Computed values

cubic NbW2Mo (space group #225) by r2SCAN -> N_4d(E_F) of Nb in states/(eV·Nb atom) 0.28, N_5d(E_F) of W in states/(eV·W atom) 0.35, N_4d(E_F) of Mo in states/(eV·Mo atom) 0.38
Dy5Si3B (space group P63/mcm) by r2SCAN -> N_5d(E_F) of Dy in states/(eV·Dy atom) 0.82, N_3p(E_F) of Si in states/(eV·Si atom) 0.41, N_2p(E_F) of B in states/(eV·B atom) 1.07